Relaxed structures from a DFT study of the reaction SiH2I2* → SiH2I* + I* on Si-terminated NiSi2(111) precovered with 5.2 CH2CHCH2 per nm²

They can include metastable forms and reference structures, such as a clean host or a free molecule. Learned potentials proposed many of the starting structures, and made any amorphous part.

A slab (C18H30Ni36Si72), relaxed in rev-vdW-DF2 with the first 54 atoms held:
156
Lattice="11.5344 0 0 -5.7672 9.9891 0 0 0 30" pbc="T T F"
Si 0 2.22 6
Si 3.845 2.22 6
Si 7.69 2.22 6
Si -1.922 5.55 6
Si 1.922 5.55 6
Si 5.767 5.55 6
Si -3.845 8.879 6
Si 0 8.879 6
Si 3.845 8.879 6
Ni 1.922 1.11 6.785
Ni 5.767 1.11 6.785
Ni 9.612 1.11 6.785
Ni 0 4.44 6.785
Ni 3.845 4.44 6.785
Ni 7.69 4.44 6.785
Ni -1.922 7.769 6.785
Ni 1.922 7.769 6.785
Ni 5.767 7.769 6.785
Si 0 0 7.57
Si 3.845 0 7.57
Si 7.69 0 7.57
Si -1.922 3.33 7.57
Si 1.922 3.33 7.57
Si 5.767 3.33 7.57
Si -3.845 6.659 7.57
Si 0 6.659 7.57
Si 3.845 6.659 7.57
Si 1.922 1.11 9.139
Si 5.767 1.11 9.139
Si 9.612 1.11 9.139
Si 0 4.44 9.139
Si 3.845 4.44 9.139
Si 7.69 4.44 9.139
Si -1.922 7.769 9.139
Si 1.922 7.769 9.139
Si 5.767 7.769 9.139
Ni 0 0 9.924
Ni 3.845 0 9.924
Ni 7.69 0 9.924
Ni -1.922 3.33 9.924
Ni 1.922 3.33 9.924
Ni 5.767 3.33 9.924
Ni -3.845 6.659 9.924
Ni 0 6.659 9.924
Ni 3.845 6.659 9.924
Si 0 2.22 10.709
Si 3.845 2.22 10.709
Si 7.69 2.22 10.709
Si -1.922 5.55 10.709
Si 1.922 5.55 10.709
Si 5.767 5.55 10.709
Si -3.845 8.879 10.709
Si 0 8.879 10.709
Si 3.845 8.879 10.709
Si -1.901 3.307 12.28
Si 1.953 3.312 12.292
Si 5.798 3.339 12.288
Si 0.042 6.631 12.289
Si -3.818 6.664 12.296
Si 3.878 6.656 12.294
Si -5.76 9.978 12.295
Si -1.903 9.98 12.298
Si 1.939 9.978 12.286
Ni 0.018 2.209 13.046
Ni 3.894 2.206 13.024
Ni 7.705 2.209 13.019
Ni -1.887 5.516 13.04
Ni 1.962 5.537 13.046
Ni 0.025 8.849 13.024
Ni 3.849 8.868 13.028
Ni 5.815 5.575 13.056
Ni -3.845 8.889 13.076
Si -1.914 7.748 13.741
Si 1.961 1.127 13.845
Si 5.813 1.09 13.839
Si 9.621 1.088 13.826
Si 3.893 4.428 13.783
Si 7.712 4.408 13.813
Si 0.045 4.437 13.851
Si 1.964 7.758 13.89
Si 5.742 7.796 13.919
Si -0.005 8.788 15.402
Si 7.729 2.145 15.5
Si 0.106 2.237 15.465
Si 3.976 2.19 15.477
Si -1.877 5.506 15.464
Si 2.017 5.54 15.482
Si 5.839 5.6 15.503
Si -3.853 8.912 15.549
Si 3.81 8.929 15.555
Ni 3.967 4.413 16.011
Ni -1.954 7.728 15.971
Ni 5.844 0.975 16.098
Ni 2.033 1.153 16.106
Ni 9.739 1.174 16.051
Ni 7.729 4.404 16.052
Ni 0.082 4.452 16.13
Ni 1.92 7.748 16.178
Ni 5.756 7.826 16.198
Si 5.845 3.275 16.946
Si -1.869 3.353 16.897
Si 2.05 3.388 16.931
Si -3.836 6.647 16.91
Si -0.015 6.652 16.93
Si -1.875 9.932 16.886
Si 0.072 0.096 17.024
Si 3.853 6.592 16.993
Si 1.152 9.448 17.659
H 8.821 0.892 18.441
H -0.13 1.892 18.552
C -0.388 7.2 18.73
C -1.556 9.493 18.722
C 0.031 0.829 18.835
H 7.184 2.577 18.785
C 6.107 2.804 18.84
H 6.752 5.492 18.754
C 7.623 6.171 18.774
H 5.572 1.84 18.858
C 2.429 3.731 18.933
C -0.233 8.724 18.859
C 8.131 0.208 18.965
H 4.764 5.273 18.958
H -3.047 5.521 18.994
C 3.835 5.848 18.953
H -1.392 6.861 19.023
H 3.301 3.079 19.064
H 3.863 8.62 19.116
H -2.404 8.931 19.145
C 2.638 5.121 19.178
H 4.267 0.454 19.284
H 2.18 0.945 19.269
H 10.662 0.513 19.37
H 1.537 3.32 19.423
H 1.757 5.708 19.44
H 0.321 6.703 19.409
H 3.915 6.769 19.535
H 6.634 7.941 19.645
C 1.211 0.735 19.73
H 7.512 0.794 19.662
C 3.08 9.126 19.693
C -4.123 7.19 19.832
H 0.173 8.93 19.866
C 5.832 3.511 20.121
H 4.785 3.656 20.405
H 7.838 3.738 20.784
C 1.152 0.479 21.041
C 6.775 3.878 20.999
C -3.453 7.222 20.989
C 2.833 8.735 20.951
H -2.672 6.491 21.216
H 3.388 7.92 21.422
H 0.202 0.271 21.541
H 2.072 9.229 21.561
H 2.054 0.468 21.656
H -3.658 7.981 21.744
H 6.518 4.341 21.951
